PBEsol gives a Bi-for-Sb substitution (next to 2 Nb and 8 Ti) in Ti$_8$Nb$_2$CrSb$_5$ in C2 (1 in 10) a substitution energy of 1.0 eV.

r2SCAN gives Ba$_2$Au$_3$Ge in Pmm2 a density of states within about 0.4 eV of the Fermi level of 0.504 states/eV per atom.

r2SCAN predicts that the (11-20) surface of KIrF$_6$ (potassium hexafluoroiridate(V)) in R-3m (3.8 Å film) has an electron affinity of 6.7 eV.

r2SCAN+SOC predicts that a W-for-Sc substitution (8-fold site) in Sc$_3$Pd$_4$Ag in R-3m (1 in 12) has a density of states within about 0.4 eV of the Fermi level of 0.586 states/eV per atom.